Calculated properties

Task: estimate the PBEsol result for Ti2N (space group P-3m1) (remark: without LO-TO splitting).
Answer: ω_max(Γ) 593 cm-1